Simulation summary

Q: What does DFT (r2SCAN) give for Hf2TaAlC4 (space group Pmmm)?
A: The formation enthalpy is -0.65 eV/atom.